crystal	symmetry	theory	remark	result
CoRhZnGa	F-43m, No. 216	r2SCAN	-	shear modulus 80.0 GPa; Young's modulus 208 GPa; Poisson ratio 0.30; density 9.66 g/cm³; hydrostatic bulk modulus 171 GPa; universal anisotropy index 0.77
Ba2Pt6ZnB	R-3m, No. 166	r2SCAN	-	unscreened plasma energy of free electrons 3.34 eV; least unscreened plasma energy over polarisations 2.06 eV; lowest plasmon 11.67 eV; sunlight absorbed by an opaque piece 47 %; daylight through a 10 nm film 26 %; width of hyperbolic range 0.00 eV
Zr4PdAu	P4/mmm, No. 123	r2SCAN	metallic, and in good metals electrons carry most of the heat	bulk over shear modulus 2.71; longitudinal sound speed 4.62 km/s; transverse sound speed 2.29 km/s; mean sound speed 2.58 km/s; Debye temperature 280 K; minimum lattice thermal conductivity 0.68 W/(m K)
PbSn3S4	Pm, No. 6	r²SCAN+rVV10	-	energy above hull 17 meV/atom; cohesive energy 3.77 eV/atom; density 5.85 g/cm³; formation energy with spin-orbit coupling -0.508 eV/atom
BaSr3P2Br2	Cm, No. 8	r²SCAN+rVV10	-	mean electron effective mass 0.47 electron masses
barium thiosilicate	P2_1/c, No. 14	r²SCAN+rVV10	-	formation energy -1.89 eV per atom
Sc4PS4	I4/m, No. 87	r2SCAN	-	field gradient Vzz (S) -2.26 ×10²¹ V/m²; field gradient's asymmetry (S) 0.02; quadrupole coupling size (S) 3.80 MHz; highest NQR line (S) 1.90 MHz
K2Cu2TiS4	P4_2/mcm, No. 132	r2SCAN	-	quadrupole coupling size (Cu) 9.26 MHz; highest NQR line (Cu) 4.76 MHz; field gradient Vzz (Ti) 1.23 ×10²¹ V/m²; field gradient's asymmetry (Ti) 0.00; quadrupole coupling size (Ti) 7.33 MHz; highest NQR line (Ti) 1.57 MHz